Formula; Space group; Case; Theory; Remark; RPBE energy barrier for dissociative chemisorption of N₂(g) [eV]; Activation barrier Ea for N₂(ads) dissociation calculated with the RPBE functional [eV]; ETS for N₂ dissociation in RPBE [eV]; RPBE dissociative adsorption energy of N₂ (adjacent fragments) [eV]
YNiSn; Pnma; (101) surface; RPBE; on (101), nearest to Ni; 0.99; 1.65; 0.99; 0.23